DFT results

HSE06 hybrid DFT predicts that a (11-20) surface slab of AgBaSi (around 11 Å in thickness, indices relative to the ordered structure's axes, outermost Ag exchanged for Zn) has a calculated VBM–CBM gap of 0.0 eV.

HSE06 hybrid DFT predicts that the (110) surface of Heusler PbPd2Sc (d_slab = 9.3 Å) has a density of states within about 0.2 eV of the Fermi energy of 0.444 states/eV per atom.

r2SCAN meta-GGA predicts that the (11-20) surface of GaIrSrBa (space group #160) (d_slab = 6.5 Å) has a surface energy per unit area of 0.6 J/m².

HSE06 hybrid DFT gives the (100) surface of Ni2CaO5 (space group #59) (d_slab = 5.4 Å) a calculated VBM–CBM gap of 2.2 eV.

r2SCAN meta-GGA predicts that platinum on the gold site in In8AuLa2 (space group #123) (1-in-4 replacement) has a density of states within about 0.4 eV of the Fermi energy of 0.418 states/eV per atom.

r2SCAN meta-GGA gives WS2O (space group #123) a Debye temperature ΘD from the average sound velocity of 431.1 K.

HSE06+D3 gives a 2D sheet of Li2HfCl6 (lithium hexachlorohafnate) (space group #148) (1 ML) a calculated VBM–CBM gap of 5.7 eV.

r2SCAN meta-GGA gives the (001) surface of Zn3Ni2Pd2 (space group #166) (d_slab = 12.0 Å) a density of states within about 0.2 eV of the Fermi energy of 0.530 states/eV per atom.

HSE06 hybrid DFT gives chlorine on the sulfur site (site 2 of 2) in Ge3S2Se (space group #11) (1-in-8 replacement) (remark: doubtful: it includes the strain energy of another functional's geometry) a substitution energy of 0.5 eV.

PET-OMAD-S (machine-learned potential) gives Cu3AgGe2S6 (space group P1) an incompressibility of 77 GPa.

DFT (PBEsol) predicts that Co4Ni2Al9 (space group R3) has a formation energy from the elements of -0.5 eV/atom.

PET-OMat-S (machine-learned potential) predicts that NaHgPS4 (space group I-4) (remark: doubtful: the cell is unstable against strain in DFT) has a C11 of 31.58 GPa, a C12 of 17.41 GPa, a C13 of 20.18 GPa, a C33 of 24.63 GPa and a C44 of -0.96 GPa.

DFT (PBEsol) gives a neutral vacant silicon site (site 1 of 4) in PbSi2C3 (space group #156) (supercell size: 36 atoms, reference: pure elements) an E_form of 2.4 eV.

TASK gives a 2D sheet of MoWS3Te (space group #6) (2L) a calculated VBM–CBM gap of 1.5 eV.

r2SCAN meta-GGA gives Sb substituting for Pt (6-fold site) in Pt3Se4 (space group I41/amd) (1 in 12) a density of states within about 0.4 eV of the Fermi energy of 0.355 states/eV per atom.

HSEsol predicts that HgAg2SiS3Te (space group #8) has a calculated min. direct gap of 1.290 eV.